interface of In0.25Al0.4375Ga0.3125N with In0.3125Al0.6875N on a (10−10) ZnO substrate; HSE06+SOC (remark: this method failed a lab check: barrier for holes); valence band offset (first layer relative to the second layer) 0.060 eV
In0.3125Ga0.6875N/In0.1875Ga0.8125N on In0.3125Ga0.6875N(0001); HSE06+SOC (remark: this method failed a lab check: barrier for holes); valence band offset (first layer relative to the second layer) 0.049 eV
interface of Si0.25Ge0.75 with Si0.875Sn0.125 on a (001) Si0.25Ge0.75 substrate; HSE06+SOC (remark: the electron barrier from the first layer into the second missed its lab check); valence band offset (first layer relative to the second layer) 0.302 eV; computed band gap of the second layer 0.860 eV
Al0.3125Ga0.6875Sb/In0.4375Ga0.5625As0.75Sb0.25 on InAs(001); HSE06+SOC; valence band offset (first layer relative to the second layer) 0.178 eV; computed band gap of the second layer 0.181 eV
interface of YLuO3 with Sr0.5Pb0.5Zr0.5Ge0.5O3 on a (001) YLuO3 substrate; a dielectric-dependent hybrid+SOC (remark: the hole barrier from the first layer into the second missed its lab check); valence band offset (first layer relative to the second layer) 0.037 eV
interface of In0.1875Ga0.8125N with Al0.8125Ga0.1875N on a (0001) GaN substrate; HSE06+SOC (remark: this method failed a lab check: barrier for holes); valence band offset (first layer relative to the second layer) 0.615 eV